Simulation summary

compound; functional; remark; result
Ru(0001) on ZnSb2O6(101); r2SCAN+rVV10; this method failed a lab check: work of separation; ideal work of separation 1.74 J/m2
CaO(100) on cubic ZnS(100); r2SCAN+rVV10; -; "ideal work of separation 0.909 J/m2; shortest film–substrate distance 1.96 Å; interface dipole potential step ΔV -2.23 eV"
P42/mnm MoO2(001) on Fm-3m HfN(100); r2SCAN+rVV10; -; "ideal work of separation 2.92 J/m2; shortest film–substrate distance 2.08 Å; contact potential difference (CPD) 2.39 eV"
KBr(100) on InGaSb2(100) [zincblende (110)]; r2SCAN+rVV10; -; "ideal work of separation 0.186 J/m2; shortest film–substrate distance 2.96 Å; interface dipole potential step ΔV -0.967 eV"
Fm-3m BaF2(111) on I41/a CaMoO4(112), fit 2; r2SCAN+rVV10; -; "ideal work of separation 0.754 J/m2; shortest film–substrate distance 2.16 Å; interface dipole potential step ΔV -1.11 eV"
HfSe2(0001) on CrCl3(0001); r2SCAN+rVV10; -; "ideal work of separation 0.207 J/m2; shortest film–substrate distance 3.49 Å; interface dipole potential step ΔV 0.0311 eV"
I41/amd TiO2(112) on Pna21 CdP2(100); r2SCAN+rVV10; -; "ideal work of separation 0.602 J/m2; shortest film–substrate distance 2.39 Å; interface dipole potential step ΔV 0.632 eV"
Ba2PCl(10-14) on InP(110); r2SCAN+rVV10; -; "ideal work of separation 0.751 J/m2; shortest film–substrate distance 2.46 Å; interface dipole potential step ΔV -1.73 eV"
SrF2(111) on Ba2OTe(001); r2SCAN+rVV10; -; "ideal work of separation 0.331 J/m2; shortest film–substrate distance 2.72 Å; interface dipole potential step ΔV 0.0321 eV"
cubic CdSe(110) on NbRuSb(110); r2SCAN+rVV10; -; "ideal work of separation 1.66 J/m2; shortest film–substrate distance 2.56 Å; interface dipole potential step ΔV 0.114 eV"
InTaO4(110) on cubic LaAlO3(110); r2SCAN+rVV10; -; "ideal work of separation 2.26 J/m2; shortest film–substrate distance 1.90 Å; interface dipole potential step ΔV 0.0221 eV"
Fm-3m LaMg3(111) on Pbcn Mo2C(010); r2SCAN+rVV10; -; "ideal work of separation 3.64 J/m2; shortest film–substrate distance 2.21 Å"
ZnGeO3(0001) on CsO(010); r2SCAN+rVV10; -; "ideal work of separation 0.984 J/m2; shortest film–substrate distance 1.95 Å; interface dipole potential step ΔV 1.51 eV"
bcc W(110) on Mo(110), lattice match 2; r2SCAN+rVV10; -; "ideal work of separation 6.48 J/m2; shortest film–substrate distance 2.72 Å; contact potential difference (CPD) 0.319 eV"
BaMoO3(110) on Lu2Sn2O7(110); r2SCAN+rVV10; this method failed a lab check: work of separation; ideal work of separation 1.83 J/m2
VN(100) on SrAg5(10-10); r2SCAN+rVV10; -; "ideal work of separation 1.31 J/m2; shortest film–substrate distance 2.30 Å; contact potential difference (CPD) 0.504 eV"